Calculated properties

Compound, Case, Functional, Remark, "E_bind of S (isolated-atom reference, positive = stable against loss of the atom), same charge +1 with and without the atom [eV]"
V_O–S complex near the a-SiO2/a-InGaZnO4 interface, "z = 1.3 Å into amorphous InGaZnO4, with z = 0 at interface 1", r2SCAN meta-GGA, one site in one model; includes a wider rearrangement of the stack; not checked against measurements, 3.37